| compound | system | method | remark | segregation energy from the fifth atomic layer to the top atomic layer (negative if favourable) [eV] | segregation energy from the fifth atomic layer to the second atomic layer (negative if favourable) [eV] | segregation energy from the fifth atomic layer to the third atomic layer (negative if favourable) [eV] | segregation energy from the fifth atomic layer to the fourth atomic layer (negative if favourable) [eV] |
|---|---|---|---|---|---|---|---|
| bare AlN(11-20) | neutral Y atom on Al's site, simulation box cross-sectional area: 1.07 nm2 | HSE06-D3(BJ)//r2SCAN+rVV10 | r2SCAN+rVV10 missed its lab check | -2.34 | -0.31 | -0.19 | 0.03 |